First-principles data

WC run on MgB2C2 (space group #58), at 10 GPa finished: calculated electronic band gap = 0.87 eV
DFT-LDA run on V-In compound V2In (space group #139), using the V2Al cell parameters finished: calculated electronic band gap = 0.00 eV
hybrid DFT (HSE06) run on L21 NbRu2Al, +1.5% strain applied along the [111] axis (remark: doubtful) finished: calculated electronic band gap = 0.23 eV
DD-RSH-CAM+SOC run on Cs2KZrOH5 (space group I4mm), +1% uniaxial strain along [100], other dimensions held finished: calculated electronic band gap = 4.75 eV